Calculated properties

| Compound | Method | Result |
|---|---|---|
| insertion GeCl2 + H3C–SiH3 → H3C–GeCl2–SiH3 | ωB97M-V (PySCF, def2-TZVPD, basis: jun-cc-pV(T+d)Z) | energy of the insertion transition state relative to the free reactants 175.80 kJ/mol; reaction energy E_rxn -39.38 kJ/mol |
| sample 3 of silicon contacted by amorphous Ni0.50Si0.50 with the Si atom at site 3 of plane 1 (adjacent to 1 Ni and 3 Si) replaced by C | a tunnelling model on r²SCAN (VASP, relaxed) | base-10 logarithm of the contact resistivity in Ω·cm² -8.78 |
| Si hopping along O-Si⁴⁺-O at a Si(001)/SiO2 interface, model A (around 1: Si-O-Si 118° and 132°) | HSE06 (CP2K, on a learned potential's structure) | energy change ΔE of the diffusion jump -0.836 eV; migration energy 0.344 eV |
| Te migration along the O-Si⁴⁺-O path in amorphous SiO2 (model C, around site 38, Si-O-Si angles 127° and 138°) | PET-MAD (a learned potential) | energy change ΔE of the diffusion jump -1.71 eV; migration energy 0.46 eV |
| indium dopant replacing silicon at site 4 of atomic plane 3 (coordinated by 4 Si) at the interface between silicon and amorphous Ti0.50Si0.50, sample 3 | r²SCAN (VASP, relaxed, spin orbit: False) | impurity segregation energy from the bulk -1.09 eV; change in electron Schottky barrier height 0.432 eV; added volume ΔV from the dopant 10.5 Å³ |
| atom of boron migrating along Si(0)–Si(II)–O at the model A (001) Si–SiO2 interface (entry 56, 2.35 Å Si–Si bond, 148° Si–O–Si angle) | PET-MAD (a learned potential) | formation energy with respect to the atom in crystalline silicon 2.72 eV; energy change ΔE of the diffusion jump -0.643 eV |
| oxygen diffusion along O–Si⁴⁺–O around site 16 in model B of the Si(001)/SiO2 interface (Si–O–Si bond angles of 143° and 152°) at an applied strain of +2.0% and a net charge of +1 | PET-MAD (a learned potential) | defect formation energy E_form (atom referenced to its energy in c-Si, reference host in the same charge state) 4.32 eV; migration energy 0.574 eV |
| chemisorbed O on 1 ML of Pt on Ir-covered Ag(111) strained by +2% | PET-MAD (a learned potential) | Ead of O at 1/4 ML coverage -2.75 eV; oxygen adsorption energy for the coverage step from 1/4 to 1/2 ML -2.19 eV; E_ads(O) from 1/2 to 1 ML -1.47 eV; O–surface stretching frequency at 1/4 ML 374 cm^-1 |
| Ru(10-11) GB with C_i at site 1 | LDA (SIESTA, unrelaxed, basis: double-ζ polarised, mesh ang: 28, transmission mesh ang: 130) | specific resistance 0.6374 fΩ m² |
| arsenic dopant replacing silicon at site 1 of atomic plane 2 (coordinated by 4 Si) at the interface between silicon and amorphous Ti0.50Si0.50, sample 17 | HSE06 + spin-orbit coupling | impurity segregation energy from the bulk -0.834 eV; change in electron Schottky barrier height -0.193 eV |
| sulfur atom replacing silicon at film site 3, with 6 titanium and 1 silicon neighbours, in wide sample 8 of an amorphous Ti0.50Si0.50 contact to silicon | a tunnelling model on r²SCAN (VASP, relaxed) | base-10 logarithm of the contact resistivity in Ω·cm² -9.13 |
| a Σ3(111) grain boundary in Cu with C in hole 2 and C in hole 3 and its roomy atom taken out and its tight atom taken out, in a 2-fold cell | PET-MAD (a learned potential) | ΔE_seg per defect -0.623 eV; GB energy -0.142 J/m²; excess free volume 3.95 angstrom |